Calculated properties

Formula, Symmetry, System, Functional, Remark, Isotropic ²⁷Al hyperfine coupling a [MHz], Axial ²⁷Al hyperfine coupling b (A∥ = a + 2b) [MHz]
wurtzite AlN, P63mc, "(Mg_Al–Y_Al) defect complex, charge 0, spin 1/2, about Cs symmetry, nucleus: Al with 4 N at 1.87 to 1.90 Å, 4.52 Å from the atom with the most spin, mean of 2 alike", PBEsol on HSE06 geometries, the isotropic part lacks core polarization, -0.40, 1.31